Computed values

PBEsol predicts that the lanthanum thorium beryllium silicide LaThBe<sub>4</sub>Si<sub>4</sub> in P4/mmm, #123 has a logarithmic average phonon frequency ω<sub>log</sub> of 19.8 meV, a defect-free London length λ<sub>L</sub> of 52 nm, a clean-limit coherence length of 163 nm, a Fermi-surface variation of the superconducting energy gap Δ of 59 % and a λ × mean-squared phonon energy of 546 meV². r²SCAN gives the Y-Mg-Rh compound YMgRh<sub>4</sub> in F-43m, #216 a logarithmic average phonon frequency ω<sub>log</sub> of 13.7 meV, a r2SCAN London penetration depth λ<sub>L</sub> in the clean limit of 53 nm, a ξ<sub>0</sub> (clean limit, r2SCAN) of 271 nm, a spread of SC gap Δ(k) over the FS, r2SCAN of 29 % and a r2SCAN product λ⟨ω²⟩ of EPC constant and mean square phonon frequency of 135 meV². PBEsol predicts that the Li-Sc-Al compound LiSc<sub>2</sub>Al in Fm-3m, #225 has a logarithmic average phonon frequency ω<sub>log</sub> of 22.4 meV and a λ × mean-squared phonon energy of 152 meV². PBEsol predicts that LaRePO in P4/nmm has a logarithmic average phonon frequency ω<sub>log</sub> of 11.4 meV, a defect-free London length λ<sub>L</sub> of 70 nm, a clean-limit coherence length of 93 nm, a Fermi-surface variation of the superconducting energy gap Δ of 100 % and a λ × mean-squared phonon energy of 213 meV². PBEsol predicts that AuSbTe in P3m1, #156 has a logarithmic average phonon frequency ω<sub>log</sub> of 8.6 meV, a defect-free London length λ<sub>L</sub> of 40 nm, a clean-limit coherence length of 440 nm, a Fermi-surface variation of the superconducting energy gap Δ of 54 % and a λ × mean-squared phonon energy of 63 meV². PBEsol predicts that the Lu-Ru-Os compound Lu<sub>4</sub>RuOs in P4/mmm, #123 has a logarithmic average phonon frequency ω<sub>log</sub> of 10.5 meV and a λ × mean-squared phonon energy of 23 meV². PBEsol gives SrYAl2Si2 in P63/mmc a logarithmic average phonon frequency ω<sub>log</sub> of 18.3 meV and a λ × mean-squared phonon energy of 178 meV². PBEsol predicts that the Ca-In-Sn compound CaIn<sub>5</sub>Sn<sub>2</sub> in P4/mmm, #123 has a logarithmic average phonon frequency ω<sub>log</sub> of 6.0 meV, a defect-free London length λ<sub>L</sub> of 40 nm, a clean-limit coherence length of 118 nm, a Fermi-surface variation of the superconducting energy gap Δ of 27 % and a λ × mean-squared phonon energy of 75 meV².